Simulation summary

We ran r2SCAN on Nb2MoZn6 [Cmmm] and found that its density is 8.31 g/cm³, its energy above competing phases is 74 meV/atom, its cohesive energy is 3.14 eV/atom and its states at Fermi level is 0.40 per eV per atom.
We ran r2SCAN on Zr₂CuO₅ [P2₁2₁2₁] and found that its density is 5.50 g/cm³, its energy above competing phases is 127 meV/atom and its cohesive energy is 6.56 eV/atom.
We ran r2SCAN+rVV10 on Bi₂Ir₃Ta₃ [P2₁/m] and found that its density is 15.92 g/cm³, its energy above competing phases is 58 meV/atom, its cohesive energy is 7.04 eV/atom and its states at Fermi level is 0.63 per eV per atom.
We ran r2SCAN on Sc₂Ba₂Se₅ [P1̄] and found that its density is 4.82 g/cm³, its energy above competing phases is 30 meV/atom and its cohesive energy is 4.91 eV/atom.
When Al₄W₂Si [P2/m] is calculated with r2SCAN, the density is 8.22 g/cm³, the energy above competing phases is 28 meV/atom, the cohesive energy is 5.19 eV/atom and the states at Fermi level is 0.03 per eV per atom.
We ran r2SCAN on Co₃Fe₂Sb [P3̄m1] and found that its density is 8.84 g/cm³, its energy above competing phases is 139 meV/atom, its cohesive energy is 4.38 eV/atom and its states at Fermi level is 0.53 per eV per atom.
When Au₃Os₅Ta₂₄ [Im3̄] is calculated with r2SCAN, the density is 17.74 g/cm³, the energy above competing phases is -5 meV/atom, the cohesive energy is 7.84 eV/atom and the states at Fermi level is 0.45 per eV per atom.
We ran r2SCAN+rVV10 on RuBiLaO₅ [Imm2] and found that its density is 7.87 g/cm³, its energy above competing phases is 69 meV/atom and its cohesive energy is 5.49 eV/atom.
We ran r2SCAN+rVV10 on Bi₃Ni₃Ti₂ [C2/m] and found that its density is 9.58 g/cm³, its energy above competing phases is 75 meV/atom, its cohesive energy is 4.26 eV/atom and its states at Fermi level is 0.54 per eV per atom.
We ran r2SCAN on ZrKRb₂SeClF₄ [P4mm] and found that its density is 3.17 g/cm³, its energy above competing phases is 29 meV/atom and its cohesive energy is 4.49 eV/atom.
Experimentally, Nb4Si (phase not stated) has a density of 8.01 g/cm³ (pycnometric). When Nb₄Si [P4₂/mmc] is calculated with r2SCAN, the density is 7.85 g/cm³, the energy above competing phases is 62 meV/atom, the cohesive energy is 6.41 eV/atom and the states at Fermi level is 0.94 per eV per atom.
When Ti2O3(SO4) [C2] is calculated with r2SCAN+rVV10, the density is 3.67 g/cm³, the energy above competing phases is 17 meV/atom and the cohesive energy is 5.87 eV/atom.
We ran r2SCAN on Mn₂NaP₂ [I4/mmm] and found that its density is 3.74 g/cm³, its energy above competing phases is 34 meV/atom, its cohesive energy is 3.48 eV/atom and its states at Fermi level is 0.16 per eV per atom.
We ran r2SCAN+rVV10 on GeTaSe4 [C2/m] and found that its density is 6.25 g/cm³, its energy above competing phases is 99 meV/atom, its cohesive energy is 4.39 eV/atom and its states at Fermi level is 0.39 per eV per atom.
We ran r2SCAN on Cu₄O [C2/m] and found that its density is 7.29 g/cm³, its energy above competing phases is 41 meV/atom, its cohesive energy is 3.95 eV/atom and its states at Fermi level is 0.14 per eV per atom.
We ran r2SCAN on Pt₂NiScLa₂C₄ [Pm] and found that its density is 8.30 g/cm³, its energy above competing phases is 98 meV/atom, its cohesive energy is 6.40 eV/atom and its states at Fermi level is 0.43 per eV per atom.
When BiSn₂Al [P3m1] is calculated with r2SCAN+rVV10, the density is 5.86 g/cm³, the energy above competing phases is 55 meV/atom, the cohesive energy is 3.25 eV/atom and the states at Fermi level is 0.01 per eV per atom.
We ran r2SCAN on IrBa₃O₅ [P4bm] and found that its density is 6.91 g/cm³ and its cohesive energy is 5.30 eV/atom.
We ran r2SCAN on Co₂MnW [Cmcm] (spin polarisation off) and found that its density is 12.82 g/cm³, its cohesive energy is 4.84 eV/atom and its states at Fermi level is 0.656 per eV per atom.
We ran r2SCAN on Ga₂Mo₃C₂ [P6̄m2] (spin polarisation off) and found that its density is 8.23 g/cm³, its cohesive energy is 5.48 eV/atom and its states at Fermi level is 0.448 per eV per atom.
When Ta₃O₂ [P4/mmm] is calculated with r2SCAN, the density is 13.21 g/cm³, the cohesive energy is 7.39 eV/atom and the states at Fermi level is 0.523 per eV per atom.
We ran r2SCAN+rVV10 on ordered MoTe₀.₅S₃.₅ [P1] and found that its density is 3.76 g/cm³, its energy above competing phases is 54 meV/atom and its cohesive energy is 4.15 eV/atom.
When RuCuO₃ [P1̄] is calculated with r2SCAN, the density is 6.51 g/cm³, the energy above competing phases is 91 meV/atom, the cohesive energy is 4.68 eV/atom and the states at Fermi level is 0.10 per eV per atom.
Measurements on SrZrO3 (Pnma) find a density of 5.45 g/cm³. When strontium zirconate [R3̄m] is calculated with r2SCAN, the density is 3.79 g/cm³ and the cohesive energy is 6.48 eV/atom.
We ran r2SCAN on MnTaB₂ [Pnma] and found that its density is 10.97 g/cm³, its energy above competing phases is 101 meV/atom, its cohesive energy is 6.47 eV/atom and its states at Fermi level is 0.34 per eV per atom.
When Ni₂N₃O₃F₇ [P1] is calculated with r2SCAN+rVV10, the density is 3.29 g/cm³, the energy above competing phases is 52 meV/atom and the cohesive energy is 3.78 eV/atom.
When Zr2TiO6 [C2/c] is calculated with r2SCAN, the density is 4.51 g/cm³, the energy above competing phases is 54 meV/atom and the cohesive energy is 7.23 eV/atom.
When Hf2NbFe [P-3m1] is calculated with r2SCAN, the density is 11.52 g/cm³, the energy above competing phases is 44 meV/atom, the cohesive energy is 6.01 eV/atom and the states at Fermi level is 0.74 per eV per atom.
We ran r2SCAN+rVV10 on TaGa₂Te₅ [Amm2] and found that its density is 7.25 g/cm³, its energy above competing phases is 150 meV/atom, its cohesive energy is 3.61 eV/atom and its states at Fermi level is 0.34 per eV per atom.
When Cr₇N [I4/mmm] is calculated with r2SCAN, the density is 6.50 g/cm³, the energy above competing phases is 31 meV/atom, the cohesive energy is 3.83 eV/atom and the states at Fermi level is 0.16 per eV per atom.
We ran r2SCAN on Co₂CaP₂ [P4/nmm] and found that its density is 5.26 g/cm³, its energy above competing phases is 96 meV/atom, its cohesive energy is 4.42 eV/atom and its states at Fermi level is 0.49 per eV per atom.
We ran r2SCAN+rVV10 on Ag₂CuP [I4/mmm] and found that its density is 7.32 g/cm³, its energy above competing phases is 368 meV/atom, its cohesive energy is 3.21 eV/atom and its states at Fermi level is 0.40 per eV per atom.